* Nb₂AuC in #166: HSE06 hybrid DFT electronic density of states near the Fermi level (within about 0.4 eV) 0.409 states/eV per atom
* TiNi₁₂ in #139: r2SCAN meta-GGA electronic density of states near the Fermi level (within about 0.4 eV) 1.285 states/eV per atom, spin polarisation of the electronic states near the Fermi level -62.76 %, max. atomic spin moment m_s 0.635 μ_B
* Au5CuBi in P4/mmm: r2SCAN meta-GGA electronic density of states near the Fermi level (within about 0.4 eV) 0.339 states/eV per atom
* Cr4Ga in I4/m, V substituting for Cr, 12.5% V: r2SCAN+rVV10 (remark: doubtful: the average over energy may be far from the value at the Fermi level itself, and can even change the other way) electronic density of states near the Fermi level (within about 0.4 eV) 0.677 states/eV per atom
* CdGeP₂ in #8: optB88-vdW electronic density of states near the Fermi level (within about 0.4 eV) 0.250 states/eV per atom
* ordered InP₀.₈₇₅As₀.₁₂₅ in #47, Sn replacing In (site 1 of 4), 1 in 16: HLE17 electronic density of states near the Fermi level (within about 0.4 eV) 0.463 states/eV per atom
* CaYPt₄In₂ in #187, neutral In antisite on the Y site, 32-atom cell: HSE12s electronic density of states near the Fermi level (within about 0.4 eV) 0.370 states/eV per atom
* Sc2ZrGa9 in P4/mmm: DFT (PBEsol) electronic density of states near the Fermi level (within about 0.4 eV) 0.386 states/eV per atom
* TiNbCN in P4mm: rVV10 electronic density of states near the Fermi level (within about 0.4 eV) 0.428 states/eV per atom
* BaMgGa in #129, Ca replacing Mg, 1 in 8: GAM electronic density of states near the Fermi level (within about 0.4 eV) 0.850 states/eV per atom
* WPd₄Au in #47, Ni replacing Pd (next to 4 Au, 7 Pd and 1 W), 1 in 24: HSE12s electronic density of states near the Fermi level (within about 0.4 eV) 0.413 states/eV per atom
* La₂Rh₄InSn₃ in #115: SG4 electronic density of states near the Fermi level (within about 0.4 eV) 0.733 states/eV per atom
* Zn4Ge4Te3Se in P3m1: r2SCAN meta-GGA electronic density of states near the Fermi level (within about 0.4 eV) 0.355 states/eV per atom
* ordered Hf₀.₅Zr₀.₅Al₂ in #216, neutral Hf monovacancy, 24-atom cell: DFT (PBEsol) electronic density of states near the Fermi level (within about 0.4 eV) 0.423 states/eV per atom
* PtTe in #166, Sn replacing Pt, 1 in 14: vdW-DF2 electronic density of states near the Fermi level (within about 0.4 eV) 0.480 states/eV per atom
* Ta₆WC₇ in #2, neutral B interstitial defect, 42-atom cell: r2SCAN+D3(BJ) electronic density of states near the Fermi level (within about 0.4 eV) 0.308 states/eV per atom